Simulation summary

a mean-field microkinetic model on r2SCAN+rVV10//rev-vdW-DF2 (worse than guessing on published processes) gives two-step (AB) thermal ALD of Rh on single-crystal Rh(111), A = RhH(PF3)4, B = NH3 (doses: 10 Pa for 2 s then 100 Pa for 10 s, with 5 s purges) (remark: this model missed its lab check; the slab's lower magnetic state isn't used; unlimited, CVD-like growth from an endless supply of gas, with solid Rh2P favoured; the precursor alone deposits more if its residues can form a compound; not yet steady) a net Rh growth per cycle (200 °C) of 3.6 atoms/nm², a net Rh growth per cycle (300 °C) of 0.34 atoms/nm² and a net Rh growth per cycle (400 °C) of 0.31 atoms/nm².